Simulation summary

crystal  symmetry  system  theory  remark  result
Lu$_3$CoO  R$\bar{3}$c  -  PBEsol  -  density of states within about 0.2 eV of the Fermi level 0.866 states/eV per atom
C16 Al$_2$Cu  -  +1.2% biaxial strain in the (100) plane  r²SCAN+D3(BJ)  -  density of states within about 0.2 eV of the Fermi level 0.318 states/eV per atom; energy relative to the unstrained cell 2.593 meV/atom; mean in-plane stress, positive in tension 2.441 GPa
SrLi$_2$Ag  Cmcm  -  r2SCAN  doubtful  density of states within about 0.2 eV of the Fermi level 0.445 states/eV per atom
HfTiCu  P4/nmm  -  OFR2  -  density of states within about 0.2 eV of the Fermi level 0.549 states/eV per atom
Ta$_3$Ir$_2$PdGaAlIn  Pm  +1.5% uniaxial strain along [001]  LDA  -  density of states within about 0.2 eV of the Fermi level 0.457 states/eV per atom
CrMn$_2$  Fd$\bar{3}$m  -  r2SCAN  -  density of states within about 0.2 eV of the Fermi level 1.402 states/eV per atom
Ta$_4$Ga$_3$Al  Pmm2  +1.5% uniaxial strain along [001], other dimensions held  HISS+SOC  -  density of states within about 0.2 eV of the Fermi level 0.150 states/eV per atom; energy relative to the unstrained cell 3.681 meV/atom; uniaxial stress, positive in tension 4.651 GPa
rock-salt SnP  -  -  r2SCAN  -  density of states within about 0.2 eV of the Fermi level 0.311 states/eV per atom; mean Fermi velocity 14.13 10⁵ m/s
Ti$_2$GaN  P6$_3$/mmc  +0.8% uniaxial strain along [1-100]  HSE06  -  density of states within about 0.2 eV of the Fermi level 0.321 states/eV per atom; energy relative to the unstrained cell 0.709 meV/atom; uniaxial stress, positive in tension 2.110 GPa
NbS$_2$  R$\bar{3}$m  -  r²SCAN+D3(BJ)  -  density of states within about 0.2 eV of the Fermi level 0.616 states/eV per atom; mean Fermi velocity 4.373 10⁵ m/s
Bi3S4  R-3m  +1.6% biaxial strain in the (0001) plane  vdW-DF-cx  -  density of states within about 0.2 eV of the Fermi level 0.334 states/eV per atom
Co4Ge  C2/c  no spin  PBEsol  -  density of states within about 0.2 eV of the Fermi level 2.266 states/eV per atom; energy relative to the ferromagnetic start 116.4 meV per Co atom
rhombohedral P  -  +1% uniaxial strain along [1-100]  LDA  -  density of states within about 0.2 eV of the Fermi level 0.175 states/eV per atom; mean Fermi velocity 6.256 10⁵ m/s
MnCoCd$_2$  P4/mmm  -  HSE06  -  density of states within about 0.2 eV of the Fermi level 0.315 states/eV per atom; spin polarisation near the Fermi level -27.53 %; largest spin moment on one atom 4.338 μB
TaIrCo4  F-43m  -  LDA  -  density of states within about 0.2 eV of the Fermi level 1.765 states/eV per atom; spin polarisation near the Fermi level -48.80 %; largest spin moment on one atom 0.839 μB
ZrMo$_2$SiC$_4$  P3m1  +1% biaxial strain in the (11-20) plane  PBEsol  -  density of states within about 0.2 eV of the Fermi level 0.336 states/eV per atom; energy relative to the unstrained cell 1.972 meV/atom; mean in-plane stress, positive in tension 2.688 GPa
LiTiPb$_2$O$_6$  I4/m  -  MS2  -  density of states within about 0.2 eV of the Fermi level 0.294 states/eV per atom
V$_2$Pt$_3$  Immm  at 4.5 GPa  SCAN  -  density of states within about 0.2 eV of the Fermi level 0.759 states/eV per atom
Ta5AgIn4  P4/mmm  -  PBEsol  -  density of states within about 0.2 eV of the Fermi level 0.572 states/eV per atom
Pd3Ag  Cmmm  -  PBEsol  -  density of states within about 0.2 eV of the Fermi level 1.139 states/eV per atom; mean Fermi velocity 3.314 10⁵ m/s; shear modulus (Hill average) 59.39 GPa; Young's modulus (Hill average) 160.6 GPa; Poisson's ratio (Hill average) 0.352; longitudinal speed of sound in a polycrystal 4.686 km/s
RuPtNiAl  F$\bar{4}$3m  -  r²SCAN+SOC  doubtful: the average over energy may be far from the value at the Fermi level itself, and can even change the other way  density of states within about 0.2 eV of the Fermi level 1.379 states/eV per atom
Hf$_4$CrAlN$_2$  P$\bar{6}$m2  -  PBEsol  doubtful  density of states within about 0.2 eV of the Fermi level 1.024 states/eV per atom
Na$_4$Ga$_3$Ge  Pmm2  -  r2SCAN  -  density of states within about 0.2 eV of the Fermi level 0.342 states/eV per atom
RuRhCo  P3m1  -  TM  -  density of states within about 0.2 eV of the Fermi level 0.985 states/eV per atom; spin polarisation near the Fermi level -9.87 %; largest spin moment on one atom 1.881 μB
CoGaAl  P4$_2$/mmc  +3% uniaxial strain along [001]  MS2  -  density of states within about 0.2 eV of the Fermi level 0.505 states/eV per atom
Nb$_2$CoAl$_3$  R$\bar{3}$m  -  v2-sregTM  -  density of states within about 0.2 eV of the Fermi level 0.809 states/eV per atom
Ni2Cu3  Immm  -  AM05+SOC  -  density of states within about 0.2 eV of the Fermi level 0.973 states/eV per atom; largest spin moment on one atom 0.183 μB; largest orbital moment on one atom, in size 0.017 μB
Ta$_5$Ag$_3$  Cmm2  -  r²SCAN+SOC  -  density of states within about 0.2 eV of the Fermi level 0.851 states/eV per atom
HfTaSnTe$_6$  P3m1  -1.5% uniaxial strain along [1-100]  rev-vdW-DF2  -  density of states within about 0.2 eV of the Fermi level 0.610 states/eV per atom; energy relative to the unstrained cell 1.203 meV/atom; uniaxial stress, positive in tension -0.813 GPa
TiMnPdCd  Pmmm  -0.75% biaxial strain in the (010) plane  MS0  doubtful  density of states within about 0.2 eV of the Fermi level 0.697 states/eV per atom; mean Fermi velocity 3.597 10⁵ m/s; spin polarisation near the Fermi level -17.18 %; largest spin moment on one atom 3.266 μB
MgLuCu2  P4/mmm  -  r²SCAN-L  -  density of states within about 0.2 eV of the Fermi level 0.487 states/eV per atom; mean Fermi velocity 6.263 10⁵ m/s
Ru$_2$CuAl  P4/mmm  -  HSE12s  -  density of states within about 0.2 eV of the Fermi level 0.440 states/eV per atom; mean Fermi velocity 6.501 10⁵ m/s